Calculated properties

- Hf2V (#12): PET-OMat-S (machine-learned potential) (remark: doubtful: the cell is unstable against strain in DFT) Hill-averaged shear modulus G_H 21.26 GPa, polycrystalline Young's modulus (Hill) 59.72 GPa, VRH Poisson's ratio 0.405, aggregate compressional wave velocity V_P 3.379 km s⁻¹, polycrystalline transverse sound velocity 1.352 km s⁻¹, Θ_D (elastic) 169.6 K
- Ca2ZnO3 (#164): MACE-MPA-0 (machine-learned potential) Hill-averaged shear modulus G_H 39.81 GPa, polycrystalline Young's modulus (Hill) 107.8 GPa, elastic stiffness coefficient c11 190.2 GPa, elastic stiffness coefficient c12 102.9 GPa, elastic stiffness coefficient c13 71.06 GPa, elastic stiffness coefficient c33 242.2 GPa
- La2Au6Al (P-3m1): PET-MAD-S 1.6 (machine-learned potential) Hill-averaged shear modulus G_H 16.85 GPa, polycrystalline Young's modulus (Hill) 47.67 GPa, elastic stiffness coefficient c11 111.4 GPa, elastic stiffness coefficient c12 74.28 GPa, elastic stiffness coefficient c13 86.56 GPa, elastic stiffness coefficient c33 132.2 GPa
- Hg2SiTe4 (#121): PBEsol Hill-averaged shear modulus G_H 12.65 GPa, polycrystalline Young's modulus (Hill) 32.61 GPa, elastic stiffness coefficient c11 40.98 GPa, elastic stiffness coefficient c12 14.04 GPa, elastic stiffness coefficient c13 22.10 GPa